- YTi2 (R-3m): r²SCAN density of states within about 0.2 eV of the Fermi level 1.299 states/eV per atom, mean Fermi velocity 2.407 10⁵ m/s, Drude plasma energy (mean over directions) 3.118 eV, Drude plasma energy (in the basal plane) 3.402 eV, resistivity times mean free path, ρλ (mean over directions) 13.96 10⁻¹⁶ Ω m², resistivity times mean free path, ρλ (in the basal plane) 11.49 10⁻¹⁶ Ω m²
- SrCa₂Cd (P4mm): r2SCAN+SOC energy of formation -0.18 eV/atom
- KNa₂VO₄ (I-42m), pressure: 5 GPa: HSE06 theoretical smallest direct gap 5.722 eV
- LiLu₂RuO₆ (P2₁/c): HSE06 theoretical band gap 2.22 eV
- scandium tantalate (ScTaO₄) (I4₁/a): r²SCAN static permittivity 46.3
- Zr₈Co₂NiPd (P422): EAM (force field) shear modulus (Hill average) 28.97 GPa, Young's modulus (Hill average) 80.77 GPa, highest zone-centre vibration of the computed cell 259.1 cm⁻¹, energy of mixing from Zr4CoNi and Zr4CoPd in the I422 structure -2.916 meV/atom, Poisson's ratio (Hill average) 0.394, longitudinal speed of sound in a polycrystal 4.728 km/s
- AuAlS2 (Pccm): LDA mean electron mass 0.35 m_e
- Mn₂NiMoO₆ (R3): MACE-MPA-0 (machine-learned potential) volume 11.4 Å³/atom
- Mg3ZrIr4 (Im-3m): HISS+SOC density of states within about 0.2 eV of the Fermi level 0.231 states/eV per atom
- MgAuZn2Se4 (I-42m): PBEsol volume 23.8 Å³/atom
- MgHgIrCu₃ (R3m): r2SCAN+rVV10 volume 14.6 Å³/atom
- GaNbF₆ (Fm-3m): HSE06 theoretical band gap 4.68 eV
- Cu2HgBrCl2I (P1): r²SCAN theoretical band gap 0.47 eV
- SrAgPdGe₂ (I-4m2): BLYP energy of formation -0.47 eV/atom
- phosphorus (P) (R-3m), pressure: 4 GPa: r2SCAN+D3(BJ) lowest optical phonon at the zone centre (negative if imaginary) 56.11 cm⁻¹
- Ba₂Ga (I4/mcm): LDA energy of formation -0.22 eV/atom